Computed values

LuB2C (Pbam, No. 55), S_C defect, 1 out of 8 | r²SCAN+SOC | DOS within ~0.4 eV of EF 0.186 states/eV per atom
Mg2SnGe3O6 (Cm) | r²SCAN | electron effective mass m* 0.91 m₀
(11-20)-oriented AuGaS2 surface (R-3m, No. 166), 5.4 Å thick film | r²SCAN+D3(BJ) (remark: doubtful: the cell's symmetry or starting geometry may have kept it from a lower structure) | surface formation energy 0.62 J/m^2
Sr3CaZr4O12 (P-42m) | TM (remark: doubtful: the cell and its end members may not have kept one structure) | formation energy referenced to the I4/mcm phases of SrZrO3 and CaZrO3 2.578 meV/atom
(101)-oriented CaSc2In3 surface (P4/mmm, No. 123), 13.6 Å thick film | HSE12s | DOS within ~0.2 eV of EF 0.523 states/eV per atom
Ca3Pd2Ga3Ge (P31m), neutral Ge-on-Ga antisite, 27-atom cell, from the pure elements | MS-B86bl (remark: doubtful: it includes the strain energy of another functional's geometry) | defect formation enthalpy ΔHf 0.10 eV
VPd5As (P4/mmm), neutral Pd vacancy (12-fold site), 28-atom cell, from the pure elements | r²SCAN | defect formation enthalpy ΔHf 2.03 eV
MoCoRhCu (I-4m2, No. 119) | HSE03 | volume per atom 12.6 Å³ per atom